Task: estimate the r²SCAN result for Mn at the Ta position in rock-salt TaC (remark: not checked against measurements).
Answer: one third of the trace of the isotropic elastic dipole tensor, Tr(P)/3 (positive if the defect expands the lattice) -2.0 eV